First-principles data

Sc2Ag3 in I4/mmm, neutral N interstitial, 25-atom cell, Sc-rich | LDA (remark: doubtful: it includes the strain energy of another functional's geometry) | ΔE_f -2.8 eV
Zr3GeO8 in I-42m, no. 121, Ge_Zr^0 (4-fold site), 24-atom host supercell, chemical potentials taken from the elemental phases | r2SCAN | ΔE_f 6.2 eV
Hf2Ti3Rh in R-3m, no. 166, Ti_Hf^0, 24-atom host supercell, chemical potentials taken from the elemental phases | PBEsol | ΔE_f 0.4 eV
CaAgZnSi2 in I-4m2, no. 119, Si_Zn^0, 25-atom host supercell, chemical potentials taken from the elemental phases | PET-OMat-S (machine-learned potential) | ΔE_f 1.0 eV
Ga2Al in P4/mmm, neutral Ga-on-Al antisite, 54-atom cell, Ga-rich | r2SCAN+SOC (remark: doubtful: it includes the strain energy of another functional's geometry) | ΔE_f 0.5 eV
NbCoP in P31m, neutral P vacancy (9-fold site), 27-atom cell, from the pure elements | r2SCAN+rVV10 | ΔE_f 2.5 eV
In5Ga3Te8 in I4/mmm, neutral In-on-Te antisite (next to 1 Ga and 5 In), 32-atom cell, from the pure elements | PBEsol | ΔE_f 0.9 eV
Ti8Sn in I4/mmm, no. 139, C_i^0, 27-atom simulation cell, Sn-rich chemical potentials | LDA (remark: doubtful: it includes the strain energy of another functional's geometry) | ΔE_f -2.2 eV
In5Ga2AlN8 in P3m1, no. 156, V_N^0 (site 7 of 8), 48-atom host supercell, chemical potentials taken from the elemental phases | SevenNet-0 (machine-learned potential) | ΔE_f 0.9 eV
Bi3AsS3 in P21/m, neutral Bi vacancy (next to 1 As and 6 S), 28-atom cell, from the pure elements | r2SCAN | ΔE_f 4.1 eV
ordered Mg0.5Zn0.5O in P2/m, no. 10, V_O^0 (next to 5 Mg and 1 Zn), 32-atom host supercell, chemical potentials taken from the elemental phases | BLYP (remark: doubtful: it includes the strain energy of another functional's geometry) | ΔE_f 6.3 eV
Cs2CuAuCl2Br4 in I4/mmm, neutral Cs vacancy, 30-atom cell, from the pure elements | SCAN+rVV10 (remark: doubtful: it includes the strain energy of another functional's geometry) | ΔE_f 5.2 eV
Mg3ScZr2 in C2/m, no. 12, V_Mg^0 (next to 8 Mg, 2 Sc and 2 Zr), 36-atom host supercell, chemical potentials taken from the elemental phases | PET-MAD-S 1.6 (machine-learned potential) | ΔE_f 1.3 eV
Hf3S4Se2 in P31m, no. 157, S_Se^0, 27-atom host supercell, chemical potentials taken from the elemental phases | rev-vdW-DF2 (remark: doubtful: it includes the strain energy of another functional's geometry) | ΔE_f -0.6 eV
LaFeAl2O6 in R3, no. 146, V_Al^0 (site 2 of 2), 40-atom host supercell, chemical potentials taken from the elemental phases | optB88-vdW (remark: not the ground state; doubtful: it includes the strain energy of another functional's geometry) | ΔE_f 9.6 eV
In4AlPSb4 in R3m, no. 160, V_Sb^0 (site 3 of 4), 30-atom host supercell, chemical potentials taken from the elemental phases | PET-MAD-S 1.6 (machine-learned potential) | ΔE_f 2.3 eV
MgAu14Al in P4/mmm, no. 123, Mg_Au^0 (site 4 of 5), 32-atom host supercell, chemical potentials taken from the elemental phases | HSE06 (remark: doubtful: it includes the strain energy of another functional's geometry) | ΔE_f -0.9 eV
kieserite-type H2MnSeO5, V_Mn^0, 36-atom host supercell, chemical potentials taken from the elemental phases | HSE06 (remark: not the ground state; doubtful: it includes the strain energy of another functional's geometry) | ΔE_f 6.2 eV
Sc2Bi2Sb2Te9, Sb_Te^0 (site 8 of 9) in a sheet, 30-atom host supercell, chemical potentials taken from the elemental phases | PBEsol | ΔE_f 1.0 eV
TaMo4CN4 in P3m1, no. 156, V_Mo^0 (site 4 of 4), 40-atom host supercell, chemical potentials taken from the elemental phases | PBEsol | ΔE_f 3.6 eV
FeRh4CuGa2 in P4/mmm, neutral Rh vacancy, 32-atom cell, from the pure elements | SevenNet-0 (machine-learned potential) | ΔE_f 1.3 eV
Hf2TaSSe5 in P3m1, no. 156, S_Se^0 (site 5 of 5), 36-atom host supercell, chemical potentials taken from the elemental phases | rVV10 | ΔE_f -0.7 eV
AuCu7 in Fm-3m, no. 225, Cu_Au^0, 32-atom simulation cell, Cu-rich chemical potentials | SOGGA | ΔE_f 0.0 eV
RuPtO4 in I4_1md, no. 109, V_Pt^0, 24-atom host supercell, chemical potentials taken from the elemental phases | LDA (remark: doubtful: it includes the strain energy of another functional's geometry) | ΔE_f 3.1 eV
CaYZn4 in Immm, no. 71, V_Ca^0, 24-atom host supercell, chemical potentials taken from the elemental phases | vdW-DF-cx (remark: doubtful: it includes the strain energy of another functional's geometry) | ΔE_f 3.4 eV
La2Ir4SbAs3 in P-4m2, no. 115, Sb_As^0 (5-fold site), 30-atom host supercell, chemical potentials taken from the elemental phases | HSE06 (remark: doubtful: it includes the strain energy of another functional's geometry) | ΔE_f 0.2 eV
CoAgCu6 in P4/mmm, no. 123, Co_Cu^0 (next to 4 Co and 8 Cu), 32-atom host supercell, chemical potentials taken from the elemental phases | r2SCAN | ΔE_f 0.3 eV
MgV2O2F8, Vac_F^0 (site 2 of 3) in a sheet, 26-atom host supercell, chemical potentials taken from the elemental phases | r2SCAN+D3(BJ)-ATM | ΔE_f 3.8 eV
CaMg2Pt9 in R-3m, neutral Pt vacancy (6-fold site), 36-atom cell, from the pure elements | r2SCAN (remark: doubtful) | ΔE_f 1.8 eV
ordered PtSe1.8Te0.2 in P1, no. 1, V_Pt^0 (site 2 of 5), 30-atom host supercell, chemical potentials taken from the elemental phases | LDA (remark: doubtful: it includes the strain energy of another functional's geometry) | ΔE_f 2.9 eV
BaMgAu2Zn2 in C2/m, no. 12, V_Zn^0, 24-atom host supercell, chemical potentials taken from the elemental phases | r2SCAN+D3(BJ)-ATM | ΔE_f 0.9 eV
SnSi5C2Ge4 in P1, neutral Si vacancy (site 4 of 5), 24-atom cell, from the pure elements | PET-OMat-S (machine-learned potential) | ΔE_f -0.4 eV